| formula | case | method | remark | ¹⁷O NMR quadrupolar coupling parameter C_Q [MHz] | electric-field-gradient (EFG) asymmetry η |
|---|---|---|---|---|---|
| amorphous-phase InGaZnO4 | O atom (bonded to 2 In and 1 Ga; 3.04 Å from the defect) at interstitial H (charge +1; as a hydroxyl; nearest metals In at 2.6 Å, Ga at 2.7 Å, Zn at 2.7 Å, Zn at 2.8 Å and Ga at 3.0 Å) | r²SCAN | such values missed their lab check; a learned potential made the glass; the sign means little, as η is near 1 | -3.69 | 0.94 |